First-principles data

Sr2PdCu4Sb3 [C222], Bi substituting for Sb (4-fold site), 1 in 9
functional: DFT-LDA
remark: doubtful: it includes the strain energy of another functional's geometry
substitution energy: 0.60 eV

Ba3Ag2Sn2 [C2/m], (010) face, film 4.9 angstroms in thickness
functional: r²SCAN+SOC
density of states within about 0.2 eV of the Fermi level: 0.782 states/eV per atom

Al3PAs2 [P6_3mc], (10-10) face, film 6.9 angstroms in thickness
functional: HSEsol
calculated band gap: 2.26 eV

Cd2HgSTe2 [I-4m2], neutral Te-on-Cd antisite (Te_Cd), 30 atoms per supercell
functional: HSE
calculated widest gap near the Fermi level: 0.237 eV
calculated gap between filled and empty levels: 0.000 eV

MoVS3Te [P3m1], Fe replacing Mo (Fe_Mo) (3-fold site), on 1 of 6 sublattice sites
functional: SOGGA
density of states within about 0.4 eV of the Fermi level: 0.469 states/eV per atom
spin polarisation near the Fermi level: -11.35 %
net spin moment of the cell: 5.718 μB
largest spin moment on one atom: 1.108 μB

ordered HfSe1.25Te0.75 [Pm], neutral Hf vacancy (V_Hf) (next to 3 Se and 3 Te), 24 atoms per supercell
functional: rVV10
density of states within about 0.4 eV of the Fermi level: 0.457 states/eV per atom

ScInN2 [C2/c], neutral N interstitial, 32-atom cell
functional: DD-r²SCANH
remark: doubtful
calculated widest gap near the Fermi level: 1.042 eV

MoGeO2 [R-3m], (11-20) face, film 5.6 angstroms in thickness
functional: r²SCAN
mean distance to the nearest neighbour: 2.026 Å
distance between the film's outermost nuclei: 4.237 Å
shortest distance between two atoms: 1.967 Å

stannite Cu2HgSiTe4 [I-42m], (100) face, film 9.1 angstroms in thickness
functional: r²SCAN
ionization potential: 4.97 eV

Cs2LiCrBr6 [P-3m1]
functional: r²SCAN-L
calculated band gap: 2.02 eV

ordered Cd0.8Hg0.2S [Imm2]
functional: r²SCAN
volume: 25.6 Å³ per atom

A15 Mo3Sn [Pm-3n], Bi replacing Sn (Bi_Sn), on 1 of 8 sublattice sites
functional: OFR2
remark: doubtful: it includes the strain energy of another functional's geometry
substitution energy: 1.71 eV

ilmenite-type zinc metagermanate [R-3]
functional: WC
calculated widest gap near the Fermi level: 2.484 eV
calculated gap between filled and empty levels: 2.484 eV

Mn5FeCo6 [Cmmm]
functional: PET-OMat-S (machine-learned potential)
shear modulus (Hill average): 95.96 GPa
Young's modulus (Hill average): 235.9 GPa
Poisson's ratio (Hill average): 0.229
longitudinal speed of sound in a polycrystal: 5.795 km/s
transverse speed of sound in a polycrystal: 3.434 km/s
elastic Debye temperature: 499.7 K

HfGe3O8 [P2/m], neutral interstitial Li atom (Li_i), 48 atoms per supercell
functional: r²SCAN
largest shift of a host atom: 0.230 Å

Ag9Cu3Sn4 [Pm], neutral Ag vacancy (site 2 of 9), 32-atom cell
functional: r²SCAN+D3(BJ)-ATM
remark: doubtful: the k-mesh, or the interpolation on it, may be too coarse
density of states within about 0.4 eV of the Fermi level: 0.288 states/eV per atom

Ti4Ag3Au5 [Imm2]
functional: GGA-PBEsol
volume: 16.7 Å³ per atom

Sr5Pb3F [Fmmm], N replacing F (N_F), on 1 of 4 sublattice sites
functional: r²SCAN+rVV10
density of states within about 0.4 eV of the Fermi level: 0.628 states/eV per atom

SrAgAl5Ga [P4mm]
functional: GGA-PBEsol
energy of formation: -0.22 eV per atom

Ti2ZnN MAX phase, As replacing N (As_N), on 1 of 8 sublattice sites
functional: GGA-PBEsol
substitution energy: 5.37 eV

In2AlSb3 [Cmc2_1], Ge replacing Al (Ge_Al), on 1 of 4 sublattice sites
functional: GGA-PBEsol
density of states within about 0.4 eV of the Fermi level: 0.361 states/eV per atom

FeAuSb4 [P2_1/c], (010) face, film 12.8 angstroms in thickness
functional: r²SCAN
remark: doubtful: it includes the strain energy of another functional's geometry
surface energy: 0.62 J/m²

InGa2B2As5 [R3m], Al replacing B (Al_B) (site 2 of 2), on 1 of 8 sublattice sites
functional: SOGGA
calculated gap between filled and empty levels: 0.000 eV

Na2Li2RuO4 [C2/m], Hg replacing Li (Hg_Li), on 1 of 6 sublattice sites
functional: optPBE-vdW
remark: not the ground state; doubtful
calculated widest gap near the Fermi level: 0.361 eV